DFT results

Q: What does HSE06 give for V_Ga near the interface of pseudomorphic Al0.25Ga0.75N on GaN(0001) (in GaN, 3.6 Å from interface 1 (GaN (0001), Ga face, against Al0.25Ga0.75N), 4 N neighbours) (remark: one site in one model; the defect moves or rebonds away from this site; this method missed its lab check)?
A: The isotropic N-14 hyperfine coupling of the atom with the most spin (charge state +4) is 62.2 MHz.

Task: estimate the r2SCAN on HSE06 geometries result for a H–C defect pair (H_i–C_B) in h-boron nitride (at the measured lattice, charge +1, spin 1/2, about C3v symmetry, nucleus: N with 3 B at 1.43 to 1.46 Å, 3.23 Å from the atom with the most spin, mean of 3 alike) (remark: this charge is never the stable one; in a test radical the isotropic part was over 25% off the all-electron value).
Answer: isotropic ¹⁴N hyperfine coupling a 2.02 MHz and axial ¹⁴N hyperfine coupling b (A∥ = a + 2b) 1.72 MHz

Q: What does r2SCAN+rVV10//rev-vdW-DF2 give for the reaction Ru(EtCp)* + H* → Ru* + EtCpH* on Al/Ru-terminated RuAl(110) (EtCpH: 1-ethylcyclopentadiene) (remark: this method puts whole depositions too far uphill; the slab's lower magnetic state isn't used)?
A: The reaction energy (each species adsorbed separately) is 1.57 eV.

Task: estimate the LAK on r2SCAN geometries result for a Zn atom (neighbours O at 1.96, 2.05, 2.12 and 2.30 Å; H at 1.74 Å; nearest metal Zn at 2.82 Å; 1.74 Å from the defect) at an O vacancy holding one H (charge +1; as H on metal; the missing O was bonded to 2 In and 1 Zn; nearest metals Zn at 1.9 Å, In at 2.2 Å, In at 2.5 Å, Zn at 3.2 Å and In at 3.2 Å) in amorphous In-Zn oxide (In:Zn = 5:1) (remark: such values missed their lab check; a learned potential made the glass).
Answer: quadrupole coupling C_Q of ⁶⁷Zn -12.8 MHz and field-gradient asymmetry η 0.54

Task: estimate the HSE06 on r2SCAN geometries result for an O atom (of a hydroxyl; neighbours In at 2.20 Å (which has 6 O), In at 2.32 Å (6 O); H at 0.980 Å; 0.98 Å from the defect) at interstitial H (charge -1; as a hydroxyl; nearest metals In at 2.5 Å, In at 2.7 Å, In at 2.8 Å, In at 3.2 Å and In at 3.3 Å) in a-InGaZnO (In:Ga:Zn = 4:1:1) (remark: such values missed their lab check; a learned potential made the glass; metals trap two of the electrons, and in HSE06 such forms are almost never as stable as charge +1; includes a lasting rearrangement of the glass).
Answer: quadrupole coupling C_Q of ¹⁷O 6.44 MHz and field-gradient asymmetry η 0.57

Task: estimate the r2SCAN result for an O atom (bonded to 3 In and 1 Zn; 3.13 Å from the defect) at an O vacancy with one H 4.1 Å away (charge -1; as H on metal; the missing O was bonded to 2 In and 2 Zn; the metals nearest to the vacant site are Zn at 1.6 Å, In at 1.8 Å, In at 2.5 Å, In at 3.1 Å and Zn at 3.3 Å) in amorphous indium-zinc oxide (1:1 In:Zn) (remark: such values missed their lab check; a learned potential made the glass; metals trap two of the electrons, and in HSE06 such forms are almost never as stable as charge +1).
Answer: quadrupole coupling C_Q of ¹⁷O -3.94 MHz and field-gradient asymmetry η 0.80

Task: estimate the HSE06 on r2SCAN geometries result for an O atom (bonded to 1 In and 2 Ga; 3.98 Å from the defect) at interstitial H (charge +1; as a hydroxyl; nearest metals Ga at 2.5 Å, In at 2.6 Å, In at 2.9 Å, Ga at 3.1 Å and Ga at 3.2 Å) in amorphous indium-gallium oxide (1:1 In:Ga) (remark: such values missed their lab check; a learned potential made the glass).
Answer: quadrupole coupling C_Q of ¹⁷O 6.80 MHz

Task: estimate the r2SCAN + T-matrix result for a Rh-for-In substitution (RhIn) in IGZO (space group R3m) (ordered host, defect in charge state 0) (remark: not checked against measurements; the real, disordered material conducts heat much less well).
Answer: lowest resonant phonon-scattering frequency (sharp or broad, from the scattering phase shifts) 4.0 THz

Task: estimate the r2SCAN ΔSCF on r2SCAN+rVV10 geometries result for a surface Hf atom (bonded to 4 O and 2 F, and to Cl of the adsorbate; 1.1 Å below the adsorbate-free surface's top heavy atom) beside intact adsorbed TiCl4 on fluorinated (001) surface of monoclinic HfO2 with a bridging F coverage of 7.6 nm⁻² (surface coverage 0.95 nm⁻²) (remark: its lab check passed, but had no case like this; one of several forms of this termination; the surface is metastable, as it has a lower form; its calibration, in a metal, may not carry over; less sure for a transition metal in a compound).
Answer: core-level Hf 4f7/2 binding energy (from the vacuum level of the adsorbate-free surface, calibrated to one measured line) 23.06 eV

Task: estimate the r2SCAN result for interstitial C near the interface of amorphous Al2O3 on amorphous InGaZn4O7 (1.8 Å into the amorphous InGaZn4O7 from interface 1, bonded to 3 O at charge +4, bonded to 1 O + 2 Zn at charge 0) (remark: one site in one model; a metastable level in HSE06; the glass itself may hold the carrier; not converged with the cell's size; its depth differs with its charge; the same calculation in HSE06 missed its lab check).
Answer: transition level above valence band of amorphous InGaZn4O7 (+3/+2) 0.66 eV

Task: estimate the HSE06+D3(BJ)//r2SCAN+rVV10 result for a 2-atom Fe cluster on bare GaAs(110) (lowest form found, unreacted with the surface) (remark: the same calculation in r2SCAN+rVV10 missed its lab check; an atom lies within the surface; rests on an intact structure that is metastable against reacting with the surface).
Answer: binding energy per atom against isolated adatoms (positive if bound) 0.25 eV, energy to detach one atom as an isolated adatom 0.49 eV and binding energy per atom against free atoms (positive if bound) 2.20 eV

Task: estimate the r2SCAN on HSE06 geometries result for a Mg–C defect pair (MgZr–CO) in monoclinic zirconium(IV) oxide (charge +1, spin 1/2, on the O site with 3 Zr at a mean 2.09 Å, about C1 symmetry, nucleus: Zr with 7 O at 2.05 to 2.30 Å, 3.0 Å from the atom with the most spin) (remark: this charge is never the stable one; the isotropic part lacks core polarization; in a test radical the isotropic part was over 25% off the all-electron value).
Answer: axial ⁹¹Zr hyperfine coupling b (A∥ = a + 2b) -3.11 MHz